DFT results

Within r²SCAN+rVV10, the etch step (*O)SiF3 + CF2(g) → SiF3-CF2-*O (CF2 inserting into the Si-O back bond; once the site has reacted with 1 HF) on F/SiO2(0001) (α-quartz, F coverage 9.7 nm⁻²) (computational cell spanning 1.44 nm² in the surface plane) (remark: one edge is a state of the slab's back) is found to have a highest occupied level of the slab relative to the vacuum level before reaction of -9.24 eV and a vacuum-aligned LUMO level of the starting slab of -2.67 eV. The etch step (*Si)SiF3 + HF(g) → *SiH + SiF4(g) (HF breaking the last Si-Si back bond; once the site has reacted with 2 F2) on F-covered Si0.5Ge0.5(100) surface (2×1, 1 F on each dimer atom) (at the Si initially coordinated to three F (1.56, 1.58, 1.59 Å) and one Si (2.34 Å), cleavage of its 2.34 Å bond, 1.22 nm² surface cell) was studied in r²SCAN+rVV10 (remark: its k-points omit Γ, so the gap may be too wide; one random arrangement of the alloy), where its highest occupied level of the slab relative to the vacuum level before reaction equals -7.15 eV and its vacuum-aligned LUMO level of the starting slab equals -5.51 eV. Within r²SCAN+rVV10, a full inhibitor layer of trichloro(propyl)silane (bound by Si(nPr)Cl3 + H* → SiC3H7Cl2* + HCl) on a-Si3N4 with an areal density of 4.3 per nm² for NH2 and 4.3 per nm² for NH (1.16 nm² supercell, coverage of 2.6 molecules/nm²) (remark: one patch of a glass that a learned potential made; sensitive to the site; the slab has a lower form) is found to have a slab HOMO energy vs. vacuum of -5.07 eV and a LUMO energy of the slab relative to the vacuum level of -1.09 eV. Within HSE06//r²SCAN+rVV10, 1L-MoS2 after adsorption of 11.5 H/nm² (simulation cell with a 1.40 nm² cross-section parallel to the surface) (remark: a rebuilt layer, which a real surface needn't reach) is found to have a highest occupied state of the slab relative to the vacuum level of -4.83 eV and a CBM of the slab vs. vacuum of -4.02 eV. Within r²SCAN+rVV10, fluorinated monoclinic HfO2(001), with 7.6 bridging F per nm² (simulation cell with a 1.05 nm² cross-section parallel to the surface) is found to have a highest occupied state of the slab relative to the vacuum level of -8.08 eV and a CBM of the slab vs. vacuum of -3.29 eV. The etch step (*Si)SiBr3 → *SiBr + SiBr2(g) (SiBr2 leaving; once the site has reacted with 2 HBr) on hydrogen-passivated Si(100)-2×1 surface with one hydrogen atom on each dimer atom (computational cell spanning 1.18 nm² in the surface plane) was studied in r²SCAN+rVV10 (remark: its k-points omit Γ, so the gap may be too wide; may include the relief of strain in an etched pit), where its vacuum-referenced energy of the slab's highest occupied state after reaction and desorption of any volatile product equals -5.41 eV and its slab LUMO energy vs. vacuum after reaction, with any gas-phase product removed equals -3.56 eV. A neutral In atom on Al's site in H-covered AlN(0001) (H on three top atoms in four, 1.00 nm² cell) was studied in r²SCAN+rVV10 (remark: includes a rearrangement of the surface; its k-points omit Γ, so the gap may be too wide), where its highest occupied level of the slab (with In in the top atomic layer (a covered site), relative to vacuum) equals -7.99 eV, its lowest unoccupied level of the slab (with In in the top atomic layer (a covered site), relative to vacuum) equals -3.90 eV, its highest occupied level of the slab (with In in the top atomic layer (a threefold site), relative to vacuum) equals -8.00 eV and its lowest unoccupied level of the slab (with In in the top atomic layer (a threefold site), relative to vacuum) equals -5.52 eV. The reaction O-GaCl2* + H2O → O-GaCl(OH)* + HCl (co-reactant's ligand exchange; following O-H* + GaCl3 → O-GaCl2* + HCl; the grafted Ga is bonded to one O and one OH of the surface) on amorphous InGaZnO4 with 6.9 OH per nm² (1.16 nm² cell) was studied in r²SCAN+rVV10 (remark: one patch of a glass that a learned potential made), where its E_HOMO − E_vac of the slab after the reaction step with any gaseous product removed equals -7.08 eV, its energy of the slab's lowest unoccupied state relative to the vacuum level after reaction and removal of any gas-phase product equals -4.90 eV and its μ_after − μ_before for the surface in this step (per cell, outward component, without any gaseous product) equals 0.22 e Å.